Relaxed structures from a DFT study of the reaction SiH3(NiPr2) → SiH3* + NiPr2* (dissociative adsorption) on bare Ge(100), with buckled dimers (p(2×2))

They can include metastable forms and reference structures, such as a clean host or a free molecule. Learned potentials proposed many of the starting structures, and made any amorphous part.

A slab (C6Ge56H33NSi), relaxed in r2SCAN+rVV10 with the first 32 atoms held:
97
Lattice="11.3135 0 0 0 11.3135 0 0 0 27.5" pbc="T T F"
H 3.683 0.842 6.007
H 9.322 0.855 6
H 4.815 1.974 6.007
H 10.459 1.992 6
H 0.855 3.665 6
H 6.498 3.683 6.007
H 1.992 4.802 6
H 7.63 4.815 6.007
H 3.665 6.511 6
H 9.34 6.498 6.007
H 4.802 7.649 6
H 10.472 7.63 6.007
H 0.842 9.34 6.007
H 6.511 9.322 6
H 1.974 10.472 6.007
H 7.649 10.459 6
Ge 2.828 0 6.938
Ge 8.485 0 6.938
Ge 0 2.828 6.938
Ge 5.657 2.828 6.938
Ge 2.828 5.657 6.938
Ge 8.485 5.657 6.938
Ge 0 8.485 6.938
Ge 5.657 8.485 6.938
Ge 1.414 1.414 8.352
Ge 7.071 1.414 8.352
Ge 4.243 4.243 8.352
Ge 9.899 4.243 8.352
Ge 1.414 7.071 8.352
Ge 7.071 7.071 8.352
Ge 4.243 9.899 8.352
Ge 9.899 9.899 8.352
Ge 11.306 0.013 9.756
Ge 8.529 2.786 9.762
Ge 2.784 2.872 9.76
Ge 0.007 5.649 9.761
Ge 5.646 5.666 9.758
Ge 2.872 8.442 9.762
Ge 8.443 8.526 9.76
Ge 5.666 11.304 9.76
Ge 4.22 1.435 11.079
Ge 7.091 4.227 11.079
Ge 9.88 7.095 11.086
Ge 1.435 9.886 11.076
Ge 9.923 1.392 11.263
Ge 1.392 4.264 11.263
Ge 4.265 7.048 11.263
Ge 7.051 9.917 11.261
Ge 5.658 2.826 12.46
Ge 8.492 5.644 12.465
Ge 0.016 8.491 12.456
Ge 2.835 11.31 12.467
Ge 0.003 2.827 12.724
Ge 2.826 5.658 12.721
Ge 5.669 8.473 12.722
Ge 8.499 11.299 12.717
Ge 7.106 1.554 14.041
Ge 9.74 4.219 14.039
Ge 1.426 7.234 14.024
Ge 1.569 1.436 14.058
Ge 4.218 4.092 14.053
Ge 7.245 7.099 14.065
Ge 9.875 9.728 14.062
Ge 4.09 9.85 14.058
Ge 4.973 0.675 14.829
Ge 6.361 4.959 14.825
Ge 0.697 10.61 14.837
Ge 10.668 6.303 14.97
Ge 3.294 2.368 15.641
Ge 8.039 3.262 15.639
Ge 8.928 8.047 15.703
Ge 2.378 8.914 15.654
H 11.221 5.706 16.57
H 11.077 2.69 16.898
H 2.191 5.509 17.292
H 0.474 1.269 17.676
Si 0.839 5.733 17.839
C 0.005 2.239 17.864
H 1.849 3.277 18.047
H 9.089 4.661 18.121
H 10.38 2.061 18.394
H 0.595 7.083 18.386
C 0.952 3.133 18.659
H 9.533 6.255 18.758
N 0.392 4.481 18.886
C 9.33 5.215 19.031
H 1.889 1.531 19.746
H 8.446 5.217 19.672
C 10.515 4.585 19.758
C 1.398 2.481 19.963
H 10.233 3.562 20.019
H 2.104 3.121 20.494
H 0.554 2.272 20.624
H 11.14 6.364 20.82
C 10.85 5.334 21.043
H 0.363 4.855 21.568
H 9.984 5.365 21.708

A slab (C6Ge56H33NSi), relaxed in r2SCAN+rVV10 with the first 32 atoms held:
97
Lattice="11.3135 0 0 0 11.3135 0 0 0 27.5" pbc="T T F"
H 3.683 0.842 6.007
H 9.322 0.855 6
H 4.815 1.974 6.007
H 10.459 1.992 6
H 0.855 3.665 6
H 6.498 3.683 6.007
H 1.992 4.802 6
H 7.63 4.815 6.007
H 3.665 6.511 6
H 9.34 6.498 6.007
H 4.802 7.649 6
H 10.472 7.63 6.007
H 0.842 9.34 6.007
H 6.511 9.322 6
H 1.974 10.472 6.007
H 7.649 10.459 6
Ge 2.828 0 6.938
Ge 8.485 0 6.938
Ge 0 2.828 6.938
Ge 5.657 2.828 6.938
Ge 2.828 5.657 6.938
Ge 8.485 5.657 6.938
Ge 0 8.485 6.938
Ge 5.657 8.485 6.938
Ge 1.414 1.414 8.352
Ge 7.071 1.414 8.352
Ge 4.243 4.243 8.352
Ge 9.899 4.243 8.352
Ge 1.414 7.071 8.352
Ge 7.071 7.071 8.352
Ge 4.243 9.899 8.352
Ge 9.899 9.899 8.352
Ge 11.304 0.012 9.757
Ge 8.527 2.786 9.762
Ge 2.783 2.874 9.759
Ge 0.007 5.651 9.761
Ge 5.646 5.664 9.758
Ge 2.871 8.441 9.762
Ge 8.443 8.527 9.76
Ge 5.666 11.305 9.759
Ge 4.221 1.437 11.077
Ge 7.089 4.224 11.083
Ge 9.877 7.093 11.087
Ge 1.431 9.882 11.076
Ge 9.923 1.393 11.263
Ge 1.392 4.266 11.263
Ge 4.265 7.046 11.262
Ge 7.051 9.919 11.26
Ge 5.657 2.823 12.468
Ge 8.488 5.643 12.465
Ge 0.014 8.485 12.463
Ge 2.831 11.312 12.457
Ge 0 2.832 12.722
Ge 2.831 5.654 12.724
Ge 5.67 8.471 12.717
Ge 8.497 11.301 12.717
Ge 1.564 1.436 14.048
Ge 9.743 4.228 14.04
Ge 1.441 7.236 14.032
Ge 4.1 9.864 14.039
Ge 7.119 1.561 14.052
Ge 4.213 4.083 14.064
Ge 7.238 7.093 14.064
Ge 9.865 9.725 14.063
Ge 4.982 0.681 14.825
Ge 6.356 4.955 14.835
Ge 0.688 10.613 14.818
Ge 10.676 6.31 14.971
Ge 3.284 2.352 15.646
Ge 2.383 8.941 15.634
Ge 8.05 3.27 15.652
Ge 8.922 8.042 15.702
H 11.304 5.846 16.594
H 2.735 5.027 16.967
H 0.518 3.59 17.2
H 2.879 6.698 17.543
Si 11.3 4.832 17.798
C 3.084 5.656 17.794
H 4.167 5.52 17.859
H 9.88 4.787 18.193
H 0.733 8.095 18.392
H 2.414 3.118 18.736
C 2.41 5.254 19.102
N 0.943 5.449 19.052
C 2.749 3.822 19.5
C 0.911 7.912 19.453
H 3.83 3.702 19.601
H 1.985 7.997 19.632
H 10.614 6.536 19.675
H 2.779 5.92 19.887
C 0.38 6.544 19.87
H 0.417 8.701 20.024
H 2.276 3.562 20.447
C 0.573 6.28 21.36
H 0.157 5.312 21.639
H 1.629 6.293 21.636
H 0.073 7.056 21.943

A slab (C6Ge56H33NSi), relaxed in r2SCAN+rVV10 with the first 32 atoms held:
97
Lattice="11.3135 0 0 0 11.3135 0 0 0 27.5" pbc="T T F"
H 3.683 0.842 6.007
H 9.322 0.855 6
H 4.815 1.974 6.007
H 10.459 1.992 6
H 0.855 3.665 6
H 6.498 3.683 6.007
H 1.992 4.802 6
H 7.63 4.815 6.007
H 3.665 6.511 6
H 9.34 6.498 6.007
H 4.802 7.649 6
H 10.472 7.63 6.007
H 0.842 9.34 6.007
H 6.511 9.322 6
H 1.974 10.472 6.007
H 7.649 10.459 6
Ge 2.828 0 6.938
Ge 8.485 0 6.938
Ge 0 2.828 6.938
Ge 5.657 2.828 6.938
Ge 2.828 5.657 6.938
Ge 8.485 5.657 6.938
Ge 0 8.485 6.938
Ge 5.657 8.485 6.938
Ge 1.414 1.414 8.352
Ge 7.071 1.414 8.352
Ge 4.243 4.243 8.352
Ge 9.899 4.243 8.352
Ge 1.414 7.071 8.352
Ge 7.071 7.071 8.352
Ge 4.243 9.899 8.352
Ge 9.899 9.899 8.352
Ge 11.295 0.021 9.756
Ge 8.535 2.778 9.757
Ge 2.792 2.861 9.764
Ge 0.012 5.643 9.761
Ge 5.649 5.667 9.761
Ge 2.862 8.452 9.751
Ge 8.445 8.522 9.764
Ge 5.669 11.303 9.765
Ge 4.219 1.42 11.1
Ge 7.104 4.221 11.072
Ge 9.899 7.1 11.087
Ge 1.432 9.895 11.064
Ge 4.253 7.063 11.247
Ge 9.914 1.396 11.279
Ge 1.381 4.24 11.262
Ge 7.063 9.928 11.269
Ge 11.269 8.571 12.448
Ge 2.767 0.031 12.473
Ge 5.666 2.833 12.459
Ge 8.496 5.661 12.456
Ge 2.827 5.655 12.685
Ge 5.655 8.481 12.71
Ge 8.507 11.287 12.749
Ge 0.025 2.796 12.752
Ge 4.21 4.095 14.045
Ge 7.226 7.09 14.046
Ge 1.327 7.174 13.965
Ge 4.126 9.949 14.027
Ge 1.467 1.297 14.11
Ge 7.114 1.565 14.052
Ge 9.737 4.183 14.056
Ge 10.005 9.851 14.106
Ge 4.938 0.799 14.825
Ge 6.369 4.941 14.837
Ge 10.502 6.36 14.823
H 4.495 7.293 15.314
Ge 2.084 9.173 15.26
Ge 3.196 2.408 15.602
Ge 8.915 8.114 15.604
Ge 8.045 3.252 15.671
Ge 0.293 11.007 15.666
H 2.678 5.786 16.021
Si 3.699 6.766 16.431
H 5.255 9.382 16.625
H 0.968 7.136 17.036
N 2.772 8.174 17.127
H 3.377 11.01 17.075
H 4.572 6.146 17.459
C 5.095 9.049 17.654
C 1.547 7.598 17.844
H 5.562 8.073 17.783
H 0.361 9.433 17.856
C 3.614 9.078 18.021
C 3.146 10.526 18.027
H 2.084 10.651 18.209
H 5.627 9.746 18.303
H 2.422 5.65 18.389
C 0.659 8.624 18.524
C 1.918 6.503 18.844
H 11.062 8.114 18.842
H 3.694 11.067 18.802
H 3.505 8.665 19.03
H 0.999 6.127 19.294
H 1.131 9.046 19.413
H 2.546 6.886 19.652

A slab (C6Ge56H33NSi), relaxed in r2SCAN+rVV10 with the first 32 atoms held:
97
Lattice="11.3135 0 0 0 11.3135 0 0 0 27.5" pbc="T T F"
H 3.683 0.842 6.007
H 9.322 0.855 6
H 4.815 1.974 6.007
H 10.459 1.992 6
H 0.855 3.665 6
H 6.498 3.683 6.007
H 1.992 4.802 6
H 7.63 4.815 6.007
H 3.665 6.511 6
H 9.34 6.498 6.007
H 4.802 7.648 6
H 10.472 7.63 6.007
H 0.842 9.34 6.007
H 6.511 9.322 6
H 1.974 10.472 6.007
H 7.648 10.459 6
Ge 2.828 0 6.938
Ge 8.485 0 6.938
Ge 0 2.828 6.938
Ge 5.657 2.828 6.938
Ge 2.828 5.657 6.938
Ge 8.485 5.657 6.938
Ge 0 8.485 6.938
Ge 5.657 8.485 6.938
Ge 1.414 1.414 8.352
Ge 7.071 1.414 8.352
Ge 4.243 4.243 8.352
Ge 9.899 4.243 8.352
Ge 1.414 7.071 8.352
Ge 7.071 7.071 8.352
Ge 4.243 9.899 8.352
Ge 9.899 9.899 8.352
Ge 11.303 0.011 9.76
Ge 8.528 2.784 9.756
Ge 2.786 2.872 9.762
Ge 0.016 5.649 9.754
Ge 5.648 5.665 9.761
Ge 2.873 8.441 9.759
Ge 8.44 8.528 9.761
Ge 5.662 11.302 9.758
Ge 4.224 1.434 11.083
Ge 7.092 4.216 11.079
Ge 9.888 7.091 11.07
Ge 1.44 9.882 11.079
Ge 9.917 1.396 11.261
Ge 1.395 4.27 11.264
Ge 4.262 7.052 11.265
Ge 7.039 9.918 11.262
Ge 8.492 5.665 12.44
Ge 2.821 0.009 12.472
Ge 5.643 2.834 12.464
Ge 11.31 8.496 12.459
Ge 8.459 0.015 12.71
Ge 11.302 2.847 12.715
Ge 2.831 5.662 12.729
Ge 5.651 8.482 12.731
Ge 4.236 4.09 14.042
Ge 7.239 7.062 14.008
Ge 9.84 9.758 14.035
Ge 1.558 1.475 14.054
Ge 7.091 1.583 14.064
Ge 9.722 4.212 14.054
Ge 1.43 7.23 14.055
Ge 4.077 9.879 14.07
Ge 4.952 0.707 14.843
Ge 10.6 6.353 14.82
Ge 0.645 10.662 14.815
Ge 6.329 4.991 15.003
H 4.693 7.449 15.644
Ge 8.909 8.037 15.623
Ge 2.318 8.978 15.643
Ge 3.272 2.406 15.66
Ge 8.069 3.239 15.713
H 5.769 5.558 16.629
H 3.405 5.741 16.944
Si 4.586 6.623 16.857
H 6.1 8.752 17.126
H 4.208 10.127 17.922
C 5.798 8.677 18.179
N 4.881 7.521 18.256
H 5.767 10.823 18.409
C 5.09 9.977 18.548
H 7.57 7.542 18.696
H 7.757 9.289 18.842
H 2.328 6.672 18.97
C 7.065 8.46 18.999
H 4.313 5.002 19.274
H 2.573 8.37 19.378
C 4.352 7.15 19.582
H 4.774 9.977 19.594
C 2.842 7.351 19.654
H 5.838 5.61 19.934
C 4.754 5.728 19.963
H 6.847 8.405 20.068
H 4.816 7.832 20.299
H 2.477 7.149 20.663
H 4.402 5.481 20.966

A slab (C6Ge56H33NSi), relaxed in r2SCAN+rVV10 with the first 32 atoms held:
97
Lattice="11.3135 0 0 0 11.3135 0 0 0 27.5" pbc="T T F"
H 3.683 0.842 6.007
H 9.322 0.855 6
H 4.815 1.974 6.007
H 10.459 1.992 6
H 0.855 3.665 6
H 6.498 3.683 6.007
H 1.992 4.802 6
H 7.63 4.815 6.007
H 3.665 6.511 6
H 9.34 6.498 6.007
H 4.802 7.649 6
H 10.472 7.63 6.007
H 0.842 9.34 6.007
H 6.511 9.322 6
H 1.974 10.472 6.007
H 7.649 10.459 6
Ge 2.828 0 6.938
Ge 8.485 0 6.938
Ge 0 2.828 6.938
Ge 5.657 2.828 6.938
Ge 2.828 5.657 6.938
Ge 8.485 5.657 6.938
Ge 0 8.485 6.938
Ge 5.657 8.485 6.938
Ge 1.414 1.414 8.352
Ge 7.071 1.414 8.352
Ge 4.243 4.243 8.352
Ge 9.899 4.243 8.352
Ge 1.414 7.071 8.352
Ge 7.071 7.071 8.352
Ge 4.243 9.899 8.352
Ge 9.899 9.899 8.352
Ge 11.309 0.006 9.767
Ge 8.522 2.793 9.755
Ge 2.789 2.867 9.758
Ge 0.015 5.646 9.761
Ge 5.637 5.678 9.753
Ge 2.874 8.441 9.764
Ge 8.448 8.521 9.758
Ge 5.667 11.295 9.76
Ge 4.227 1.43 11.078
Ge 7.083 4.239 11.059
Ge 9.878 7.081 11.083
Ge 1.443 9.873 11.097
Ge 9.916 1.405 11.254
Ge 1.411 4.27 11.262
Ge 4.26 7.054 11.275
Ge 7.042 9.896 11.259
Ge 5.621 2.876 12.422
Ge 8.44 5.689 12.444
Ge 2.825 0.017 12.489
Ge 11.302 8.483 12.479
Ge 0.006 2.837 12.705
Ge 2.847 5.643 12.745
Ge 5.669 8.465 12.75
Ge 8.486 11.302 12.688
Ge 6.995 1.504 13.941
Ge 9.799 4.314 13.98
Ge 1.553 1.467 14.079
Ge 4.289 4.105 14.058
Ge 7.205 7.028 14.077
Ge 1.468 7.233 14.075
Ge 4.081 9.85 14.077
Ge 9.858 9.761 14.061
Ge 4.875 0.698 14.847
Ge 10.619 6.445 14.842
Ge 0.68 10.64 14.847
Ge 7.953 3.32 15.302
Ge 6.158 5.142 15.288
Ge 3.258 2.445 15.663
Ge 8.88 8.075 15.659
Ge 2.366 8.947 15.683
H 7.58 0.792 16.429
H 11.092 3.738 16.493
N 8.586 2.541 16.853
H 9.873 0.158 17.019
H 8.993 5.283 17.119
C 8.033 1.262 17.311
H 11.246 2.184 17.309
H 4.012 6.356 17.286
C 10.91 3.214 17.436
Si 5.37 5.771 17.444
C 9.116 0.299 17.795
C 9.429 3.266 17.816
H 6.116 2.052 17.941
C 8.959 4.697 18.043
H 8.676 10.639 18.019
H 6.258 6.787 18.067
H 0.213 3.686 18.204
C 6.923 1.437 18.347
H 5.282 4.6 18.356
H 7.932 4.711 18.412
H 6.508 0.469 18.638
H 9.613 0.656 18.7
H 9.319 2.748 18.774
H 9.595 5.205 18.772
H 7.295 1.925 19.251

A slab (C6Ge56H33NSi), relaxed in r2SCAN+rVV10 with the first 32 atoms held:
97
Lattice="11.3135 0 0 0 11.3135 0 0 0 27.5" pbc="T T F"
H 3.683 0.842 6.007
H 9.322 0.855 6
H 4.815 1.974 6.007
H 10.459 1.992 6
H 0.855 3.665 6
H 6.498 3.683 6.007
H 1.992 4.802 6
H 7.63 4.815 6.007
H 3.665 6.511 6
H 9.34 6.498 6.007
H 4.802 7.649 6
H 10.472 7.63 6.007
H 0.842 9.34 6.007
H 6.511 9.322 6
H 1.974 10.472 6.007
H 7.649 10.459 6
Ge 2.828 0 6.938
Ge 8.485 0 6.938
Ge 0 2.828 6.938
Ge 5.657 2.828 6.938
Ge 2.828 5.657 6.938
Ge 8.485 5.657 6.938
Ge 0 8.485 6.938
Ge 5.657 8.485 6.938
Ge 1.414 1.414 8.352
Ge 7.071 1.414 8.352
Ge 4.243 4.243 8.352
Ge 9.899 4.243 8.352
Ge 1.414 7.071 8.352
Ge 7.071 7.071 8.352
Ge 4.243 9.899 8.352
Ge 9.899 9.899 8.352
Ge 11.307 0.004 9.767
Ge 8.52 2.791 9.755
Ge 2.793 2.866 9.758
Ge 0.018 5.646 9.76
Ge 5.635 5.676 9.753
Ge 2.873 8.44 9.764
Ge 8.446 8.524 9.758
Ge 5.667 11.298 9.761
Ge 4.232 1.434 11.084
Ge 7.074 4.23 11.059
Ge 9.884 7.087 11.077
Ge 1.44 9.87 11.098
Ge 9.909 1.398 11.254
Ge 1.418 4.271 11.259
Ge 4.26 7.054 11.275
Ge 7.043 9.902 11.262
Ge 5.624 2.873 12.445
Ge 8.437 5.693 12.42
Ge 2.829 0.012 12.48
Ge 11.296 8.487 12.489
Ge 0.013 2.827 12.688
Ge 2.849 5.645 12.749
Ge 5.67 8.466 12.745
Ge 8.478 11.306 12.705
Ge 9.811 4.32 13.939
Ge 7.001 1.513 13.981
Ge 1.551 1.456 14.064
Ge 4.285 4.108 14.078
Ge 7.209 7.024 14.057
Ge 1.465 7.232 14.076
Ge 4.081 9.846 14.074
Ge 9.847 9.76 14.08
Ge 4.869 0.695 14.842
Ge 10.617 6.44 14.847
Ge 0.675 10.633 14.847
Ge 7.995 3.361 15.299
Ge 6.171 5.154 15.287
Ge 3.24 2.434 15.662
Ge 8.869 8.055 15.664
Ge 2.368 8.946 15.682
H 10.523 3.742 16.425
H 7.604 0.218 16.486
N 8.779 2.726 16.848
H 11.17 1.457 17.039
H 6.036 2.298 17.113
H 9.151 0.071 17.316
C 10.052 3.293 17.308
H 4.985 7.318 17.283
C 8.118 0.401 17.433
Si 5.547 5.95 17.441
C 8.057 1.882 17.812
C 11.02 2.222 17.806
H 9.24 5.208 17.918
C 6.623 2.345 18.036
H 0.676 2.673 18.027
H 4.515 5.078 18.061
H 7.641 11.095 18.196
C 9.862 4.411 18.333
H 6.601 3.375 18.397
H 6.716 6.021 18.357
H 10.824 4.838 18.625
H 10.666 1.733 18.716
H 6.12 1.711 18.77
H 8.572 1.996 18.771
H 9.373 4.041 19.239

A slab (C6Ge56H33NSi), relaxed in r2SCAN+rVV10 with the first 32 atoms held:
97
Lattice="11.3135 0 0 0 11.3135 0 0 0 27.5" pbc="T T F"
H 3.683 0.842 6.007
H 9.322 0.855 6
H 4.815 1.974 6.007
H 10.459 1.992 6
H 0.855 3.665 6
H 6.498 3.683 6.007
H 1.992 4.802 6
H 7.63 4.815 6.007
H 3.665 6.511 6
H 9.34 6.498 6.007
H 4.802 7.649 6
H 10.472 7.63 6.007
H 0.842 9.34 6.007
H 6.511 9.322 6
H 1.974 10.472 6.007
H 7.649 10.459 6
Ge 2.828 0 6.938
Ge 8.485 0 6.938
Ge 0 2.828 6.938
Ge 5.657 2.828 6.938
Ge 2.828 5.657 6.938
Ge 8.485 5.657 6.938
Ge 0 8.485 6.938
Ge 5.657 8.485 6.938
Ge 1.414 1.414 8.352
Ge 7.071 1.414 8.352
Ge 4.243 4.243 8.352
Ge 9.899 4.243 8.352
Ge 1.414 7.071 8.352
Ge 7.071 7.071 8.352
Ge 4.243 9.899 8.352
Ge 9.899 9.899 8.352
Ge 11.309 0.003 9.767
Ge 8.523 2.791 9.754
Ge 2.791 2.867 9.762
Ge 0.015 5.647 9.756
Ge 5.64 5.672 9.758
Ge 2.873 8.441 9.763
Ge 8.446 8.525 9.761
Ge 5.665 11.299 9.758
Ge 4.228 1.427 11.083
Ge 7.082 4.224 11.069
Ge 9.883 7.083 11.076
Ge 1.441 9.87 11.098
Ge 9.912 1.399 11.252
Ge 1.408 4.274 11.26
Ge 4.26 7.056 11.273
Ge 7.042 9.91 11.261
Ge 5.638 2.846 12.445
Ge 8.45 5.687 12.433
Ge 2.826 0.009 12.485
Ge 11.304 8.477 12.479
Ge 8.479 0.001 12.703
Ge 0.002 2.834 12.694
Ge 2.843 5.65 12.742
Ge 5.664 8.478 12.741
Ge 7.027 1.522 14.019
Ge 4.283 4.099 14.038
Ge 9.799 4.309 13.983
Ge 7.217 7.049 14.045
Ge 1.557 1.474 14.066
Ge 1.464 7.233 14.084
Ge 9.86 9.756 14.05
Ge 4.082 9.859 14.082
Ge 0.677 10.65 14.829
Ge 4.889 0.706 14.85
Ge 10.618 6.431 14.855
Ge 7.917 3.452 15.347
Ge 6.107 5.214 15.27
H 9.918 1.756 15.746
Ge 3.262 2.448 15.653
Ge 8.88 8.068 15.655
Ge 2.354 8.967 15.683
H 8.271 0.168 16.668
C 9.67 1.83 16.816
H 3.866 6.725 16.794
N 8.672 2.901 16.936
H 9.915 11.007 17.103
C 9.149 0.46 17.249
H 0.051 3.136 17.16
Si 5.135 6.096 17.256
H 0.403 1.419 17.415
C 10.96 2.198 17.546
H 5.966 3.057 17.57
H 7.641 5.188 17.94
H 5.989 7.148 17.864
H 6.593 1.47 18.023
C 8.032 3.078 18.241
H 8.881 0.449 18.308
C 6.607 2.53 18.283
H 4.81 5.078 18.286
H 10.788 2.314 18.619
C 8.113 4.537 18.679
H 9.155 4.849 18.765
H 8.627 2.496 18.954
H 6.162 2.65 19.273
H 7.614 4.696 19.637

A slab (C6Ge56H33NSi), relaxed in r2SCAN+rVV10 with the first 32 atoms held:
97
Lattice="11.3135 0 0 0 11.3135 0 0 0 27.5" pbc="T T F"
H 3.683 0.842 6.007
H 9.322 0.855 6
H 4.815 1.974 6.007
H 10.459 1.992 6
H 0.855 3.665 6
H 6.498 3.683 6.007
H 1.992 4.802 6
H 7.63 4.815 6.007
H 3.665 6.511 6
H 9.34 6.498 6.007
H 4.802 7.648 6
H 10.472 7.63 6.007
H 0.842 9.34 6.007
H 6.511 9.322 6
H 1.974 10.472 6.007
H 7.648 10.459 6
Ge 2.828 0 6.938
Ge 8.485 0 6.938
Ge 0 2.828 6.938
Ge 5.657 2.828 6.938
Ge 2.828 5.657 6.938
Ge 8.485 5.657 6.938
Ge 0 8.485 6.938
Ge 5.657 8.485 6.938
Ge 1.414 1.414 8.352
Ge 7.071 1.414 8.352
Ge 4.243 4.243 8.352
Ge 9.899 4.243 8.352
Ge 1.414 7.071 8.352
Ge 7.071 7.071 8.352
Ge 4.243 9.899 8.352
Ge 9.899 9.899 8.352
Ge 11.306 0.006 9.766
Ge 8.52 2.794 9.756
Ge 2.792 2.866 9.761
Ge 0.013 5.645 9.755
Ge 5.64 5.675 9.757
Ge 2.874 8.44 9.76
Ge 8.446 8.525 9.762
Ge 5.668 11.299 9.755
Ge 4.237 1.43 11.08
Ge 7.084 4.234 11.071
Ge 9.877 7.075 11.077
Ge 1.442 9.872 11.089
Ge 9.91 1.404 11.255
Ge 1.402 4.268 11.256
Ge 4.258 7.056 11.272
Ge 7.041 9.913 11.263
Ge 5.636 2.861 12.444
Ge 2.831 0.012 12.472
Ge 8.448 5.687 12.452
Ge 11.305 8.474 12.463
Ge 8.483 0 12.709
Ge 11.31 2.838 12.702
Ge 2.832 5.647 12.732
Ge 5.663 8.48 12.74
Ge 1.553 1.452 14.047
Ge 6.996 1.509 14.014
Ge 4.262 4.101 14.038
Ge 9.778 4.286 14.009
Ge 9.863 9.74 14.042
Ge 7.204 7.053 14.056
Ge 1.453 7.226 14.07
Ge 4.071 9.85 14.076
Ge 10.603 6.421 14.837
Ge 0.687 10.619 14.821
Ge 4.852 0.7 14.865
Ge 6.097 5.206 15.253
Ge 7.85 3.41 15.353
H 9.637 1.074 15.709
Ge 3.227 2.448 15.653
Ge 8.881 8.067 15.659
Ge 2.361 8.936 15.684
H 7.338 0.436 16.682
C 9.968 1.264 16.735
H 10.783 1.988 16.699
H 10.685 4.403 17.022
H 10.355 0.321 17.137
N 8.271 3.06 17.124
H 4.126 6.786 17.12
H 8.303 5.113 17.367
Si 5.278 5.88 17.379
C 8.798 1.768 17.58
C 7.703 0.71 17.676
C 8.695 4.237 17.904
C 10.212 4.411 18.008
H 8.086 11.112 18.142
H 4.799 4.72 18.174
H 6.296 6.622 18.166
H 6.86 1.081 18.26
H 10.45 5.36 18.493
H 9.173 1.935 18.595
H 10.665 3.614 18.601
H 6.978 4.11 19.222
C 8.058 4.234 19.292
H 8.269 5.173 19.808
H 8.455 3.424 19.908
